{"compound": "CH3CHOH on the (110) surface of tungsten", "method": "rev-vdW-DF2", "minimum bond length from adsorbed-species carbon to surface tungsten [Å]": 2.25, "minimum bond length from adsorbed-species hydrogen to surface tungsten [Å]": 2.08, "minimum bond length from adsorbed-species oxygen to surface tungsten [Å]": 2.23, "longest C–H bond in the adsorbed species [Å]": 1.15, "C-C bond length of the adsorbed species [Å]": 1.53, "C–O bond distance in the adsorbate [Å]": 1.52}